Calculated properties

| Compound | Case | Functional | Remark | E_ads of the unreacted molecule (negative = bound) [eV] | Energy change on going from the separated reactants to the separated products [eV] | Energy of reaction from isolated reactants to adsorbed products, before any product desorbs [eV] | Product desorption energy [eV] |
|---|---|---|---|---|---|---|---|
| H-terminated Si(001)-(2×1) under +1.5% in-plane strain | reaction Si2H6(g) + H* → SiH3* + SiH4(g) (exchange with a surface group; the molecule's Si atom gives one of its own H atoms to the leaving group, and takes the surface's) at a surface Si atom, 2.44 nm² surface cell | rev-vdW-DF2//r²SCAN+rVV10 | not checked against measurements | -0.37 | -0.32 | -0.47 | 0.14 |